First-principles data

1. Ru [P63/mmc], adsorbed atomic Cl on the (0001) surface, unreconstructed, with the B step (close-packed, with a triangular microfacet), on the vicinal (01-19) surface with terraces 10.5 Å wide on average, between A and B steps in turn, one Cl per 8.1 Å of step, with Cl at the step, bonded to 2 Ru of the step's edge: DFT-PBEsol vertical distance above the unrelaxed step edge 1.77 Å, lateral distance from the unrelaxed step edge (positive towards the lower terrace) 0.41 Å, shortest Cl-Ru interatomic distance 2.36 Å
2. copper (Cu) [Fm-3m], atomic selenium adsorbed on the (111) surface, unreconstructed, with the A step (close-packed, with a square microfacet), on the vicinal (557) surface with terraces 12.4 Å wide, one Se per 7.6 Å of step, with Se at the step, bonded to 2 Cu of the step's edge, 2 Cu of the step's foot and 1 Cu of the terrace: DFT-PBEsol vertical distance above the unrelaxed step edge -0.03 Å, lateral distance from the unrelaxed step edge (positive towards the lower terrace) 1.97 Å, shortest Se-Cu interatomic distance 2.41 Å